Simulation summary

- elemental silicon, (In_{Si} + Si_{i}) complex, charge 0, spin 1/2, about Cs symmetry, nucleus: Si with 4 Si at 2.36 to 2.37 Å, 4.72 Å from the atom with the most spin: HSE (remark: probably depends on the cell's size) atomic spin population (Voronoi partitioning) 0.026 electrons, spin-up minus spin-down s occupation in the atom's PAW sphere 0.009 electrons, PAW-sphere p spin population of the atom 0.007 electrons
- 4H-SiC [P63mc], Si on C's site, 4H polytype, charge +1, spin 1/2, on the quasi-cubic site of C, about C1 symmetry, nucleus: Si with 4 C at 1.88 to 1.91 Å, 4.8 Å from the atom with the most spin: DD-PBE0 on HSE06 geometries atomic spin population (Voronoi partitioning) 0.016 electrons